We ran GFN1-xTB (tight binding) on 3R-WS2 [R3m] (+2% biaxial strain in the (10-10) plane, other dimensions held) and found that its theoretical band gap is 1.67 eV. Experiment gives unstrained WS2 (3R, R3m) an optical gap of 2.07 eV.
We ran r²SCAN on Pb2ZrSnO6 [Cm] and found that its hole mass (harmonic mean over directions) is 0.694 m_e and its energy relative to the P4mm structure is -6.69 meV/atom.